DFT results

Task: estimate the r²SCAN+rVV10 result for the reaction Zn-O + H2O → Zn-OH + H-O of one molecule with one Zn-O bond in ZnSnO3 (amorphous) (at one 1.98 Å bond picked for a low product, with the attacked Zn bonded to 5 O, and the leaving O to 2 Zn and 2 Sn at angles of 94°, 102° and 108° to the bond, in the product) (remark: a learned potential made the glass; other bonds change too; the attacked bond doesn't fully break).
Answer: Bader charge on Zn at the site of attack 1.34 e, Bader charge on the leaving O atom -1.33 e, AIM charge on the oxygen atom from the reactant molecule -1.30 e and Bader charge q(H) of the transferred atom 0.64 e

Task: estimate the r²SCAN+rVV10 result for the reaction Zn-O + H2 → Zn-H + H-O of one molecule with one Zn-O bond in Zn2SiO4 (amorphous) (representative Zn–O bond of 1.87 Å, attacked Zn 4-coordinated by O, leaving O bonded to 1 Si and 2 Zn at 111° and 127° to the bond, product state) (remark: a learned potential made the glass; reducing the cations instead may be far more favourable).
Answer: Bader charge on Zn at the site of attack 1.11 e, Bader charge on the leaving O atom -1.47 e, QTAIM charge of the molecule's attacking H atom -0.35 e and Bader charge q(H) of the transferred atom 0.61 e